r2SCAN+rVV10 predicts that one H2 molecule in vitreous Nb2O5 (bottleneck of one cell, ring = 5 Nb + 5 O, d(bottleneck center–nearest atom) = 2.12 Å in the unperturbed host, guest–host d_min = 2.22 Å for H···O) (remark: not checked against measurements; a learned potential made the glass) has a gas permeation barrier, taken as the maximum insertion energy along the easiest path through the glass with respect to the free gas of 0.51 eV, a percolation barrier for diffusion through the glass, measured from the deepest site of 0.68 eV and a permeation-barrier zero-point correction ΔE_ZPE of 0.14 eV. r2SCAN+rVV10 gives the etch step *Ti + *NH2 + HBr(g) → *Ti-Br + NH3(g) (HBr turning NH2 into NH3; once the site has reacted with 2 HBr) on clean TiN(100) slab (cell area 1.16 nm²) (remark: not checked against measurements) an E_rxn, isolated reactants to isolated products of -1.35 eV, an overall reaction energy at the most favorable site found, separated reactants to separated products of -1.42 eV, a reaction energy before product desorption, relative to the separated reactants of -2.42 eV and an energy of the desorbed gaseous product relative to its adsorbed state of 1.07 eV. RPBE gives a Ru-on-Mo substitution (RuMo) in AlMo3 (Pm-3n) (remark: not checked against measurements) a formation energy relative to the most stable Ru site in the extreme Mo-rich limit, where a native defect has zero formation energy of 0.30 eV, a formation energy relative to the most stable Ru site in the extreme Al-rich limit, where a native defect has zero formation energy of 0.00 eV and an E_f − E_f,min for Ru sites at mid-range chemical potentials of 0.00 eV. ωB97X-D3(BJ) gives the gas-phase reaction Hf(CH3)2Cp2 + cyclo[OSiH2OSiH2] → Hf(OSiH2OSiH2(cyclo[CHCHCHCHCH]))(CH3)2Cp (second reactant: a molecular model of a siloxane ring of two Si; surface modeled: silica) an activation entropy ΔS‡ at 298 K and 1 bar for the singlet pathway from isolated reactants of -180.5 J/(mol K) and a zero-point energy correction to the activation enthalpy from separated reactants (singlet pathway) of 1.7 kJ/mol. B2GP-PLYP-D3(BJ)//ωB97X-D3(BJ) predicts that the gas-phase ion-pair formation e⁻ + SiFCl2 → SiCl2⁺ + F⁻ + e⁻ (remark: not checked against measurements) has a thermodynamic energy threshold E_thr at 0 K of 10.79 eV. r2SCAN-D4//ωB97X-D3(BJ) predicts that the gas-phase dissociative ionization e⁻ + Si(OtBu)2 → Si(OtBu)⁺ + OtBu + 2 e⁻ (remark: not checked against measurements) has a thermodynamic energy threshold E_thr at 0 K of 10.54 eV. HSE06 on r2SCAN geometries predicts that a Ga atom (bonded to 4 O at 1.79 to 1.87 Å) in amorphous phase of In-Ga-Zn-O with 2:2:1 cation stoichiometry (undefected host, quenched structure no. 1) (remark: such values missed their lab check; a learned potential made the glass) has a ⁷¹Ga quadrupole coupling C_Q (eQV_zz/h) of 15.4 MHz. RPBE//rev-vdW-DF2 gives SiHCl3(ads) → SiHCl2(ads) + Cl(ads) on the Co(0001) surface (remark: it probably has a faster way to split; the saddle is mainly another motion than the bond's breaking; a reactant or product has no intact minimum; further bonds break past the saddle; the reactant is unbound in this method, so this means little) an Ea from the adsorbed reactant of 0.94 eV. HISS predicts that O_i defect in amorphous In-Ga oxide, cation ratio In:Ga = 3:1 (at a site where it rests at charge 0 as a peroxide ion, with O bonded to In at 2.12 Å, In at 2.13 Å, In at 2.63 Å, and O bonded to In at 2.16 Å, In at 2.41 Å, In at 2.54 Å, Fermi level at the conduction band minimum, against ½O2) (remark: a learned potential made the glass; not checked against measurements, and a related check on crystals missed; one site in one model) has an energy of formation for charge state 0 of 0.72 eV and an energy of formation for charge state -2 of -1.13 eV. harmonic transition-state theory on r2SCAN+rVV10//rev-vdW-DF2 gives the surface reaction SiH3N(C(CH3)(NCH3))(CH3)(ads) → Me-amd(ads) + SiH3(ads) on NiSi(111) (Ni/Si termination) (Me-amd: N,N'-dimethylacetamidinate) (remark: the same calculation in rev-vdW-DF2 missed its lab check on barriers; it probably has a faster way to split) a log₁₀ of the forward rate constant kf (s⁻¹) at 200 °C of 5.0, a log₁₀ of the forward rate constant kf (s⁻¹) at 300 °C of 6.4, a log₁₀ of the forward rate constant kf (s⁻¹) at 400 °C of 7.5, a lg(k_rev/s⁻¹) at 300 °C, site-normalised, unit coverages of 0.6 and a log10 of the reactive sticking probability at 300 °C of 0.0. ωB97X-D3(BJ) predicts that gaseous SiHI2⁻ (singlet, anion of: diiodosilyl radical) has a Hirshfeld partial charge on silicon of -0.15 e, a Hirshfeld partial charge on hydrogen of -0.14 e and a charge on each iodine atom by Hirshfeld partitioning of -0.36 e. r2SCAN meta-GGA predicts that a Bi-on-Si substitution (BiSi) in beta-Si3N4 (total magnetic moment 1 μB for q = 0 and 0 μB for q = -1, metastable configuration at q = -1) (remark: one charge is never the lowest (negative U); such energies were too low in their lab check) has a vertical emission energy for radiative capture of an electron by the defect in charge state 0 of 2.02 eV, a vertical absorption energy for exciting an electron from the defect at charge -1 to the conduction band of 4.56 eV, a vertical emission energy for radiative hole capture at charge state -1 of 0.43 eV and a vertical hole photoionization energy of the defect in charge state 0 of 2.97 eV.